First-principles data

(101) surface of α-cristobalite SiO$_2$ with 4.9 Q³ silanols/nm², band of the torsion of OH bonded to Si (one mode per cell) at the reacting site before the step Hf-O-H* + AlMe3 → Hf-O-AlMe2* + CH4 (earlier: HfCl4 binds at O-H and loses Cl as HCl, then H2O replaces the grafted group's Cl with OH, releasing HCl (three times)), 1.6 nm² per periodic cell | r2SCAN+rVV10 | proportion of the band due to the named motion 76 %